Computed values

Compound & Symmetry & System & Functional & Remark & Result \\
\hline
K2FeGeTe4 & I-42m & +1% uniaxial strain along [001], other dimensions held & mTASK & doubtful: the run may have ended in a false, metastable or unconverged electronic or spin state & largest local spin magnetic moment μ_spin 3.687 Bohr magnetons \\
Mn2CoAl & F-43m & shear strain of +4.5% between the [110] and [001] directions & PBEsol+SOC & doubtful: the result may owe much to the strain of another method's geometry & largest local spin magnetic moment μ_spin 3.029 Bohr magnetons; magnitude of the largest atomic orbital magnetic moment 0.059 Bohr magnetons \\
Rb2MoCl4Br2 & I4/mmm & - & HISS & - & largest local spin magnetic moment μ_spin 1.551 Bohr magnetons \\
SrFe2S4 & I4/m & using the BaFe2S4 cell parameters & r2SCAN & - & largest local spin magnetic moment μ_spin 3.269 Bohr magnetons \\